Simulation summary

Te vacancy in freestanding monolayer 2H-MoTe2
functional: HSE06
remark: the carrier is lower when delocalised; such values missed their lab check
(+/0) charge transition level above the VBM: -0.24 eV
(+/0) charge transition level below the CBM: 1.81 eV
(+1/0) transition level referenced to vacuum: -5.46 eV

wurtzite beryllium oxide (space group P63mc, hexagonal), germanium-on-beryllium substitution
functional: DD-RSH-CAM
remark: not converged with the cell's size; the host's gap may be too wide
(2-/4-) charge transition level above the VBM: 9.70 eV
(2-/4-) charge transition level below the CBM: 1.97 eV

magnesium oxide (MgO), gold-on-magnesium substitution, in its lowest form at each charge
functional: r2SCAN
remark: the spin is unsure; not checked against measurements
(+/0) charge transition level above the VBM: 1.82 eV
pressure coefficient of ε(+1/0) − E_V: 15 meV/GPa
pressure derivative of the (+1/0) level depth below the conduction-band minimum: 46 meV/GPa

carbon (C) (space group Fd-3m, cubic), substitutional nickel impurity, net spin 3 μB at charge -1 and 2 μB at charge -2
functional: HSE06
(-/2-) charge transition level above the VBM: 4.68 eV
(-/2-) charge transition level below the CBM: 0.61 eV